Y₂ScAlO₆ [P6̄m2] was studied in PBEsol (remark: without LO-TO splitting), where its ω_max(Γ) equals 825 cm⁻¹. Within HSE06@PBE, a sheet of BiSb3Se3Te3 [Cm] (2 layers) (remark: doubtful) is found to have an electron affinity (EA) of 4.16 eV.